SnTe (Pnma); HSE; computed electronic band gap: 0.52 eV [measured: SnTe (rock salt): band gap = 0.18 eV (300 K, direct)]
Fe₄CoNi₃ (P4mm, No. 99); LAK; computed electronic band gap: 0.00 eV
In3Al3As4P2 (Cm), at 0.5 GPa; GGA-PBEsol; computed electronic band gap: 0.90 eV
WSe₃O₁₂ (C2, No. 5); HSE; computed electronic band gap: 1.64 eV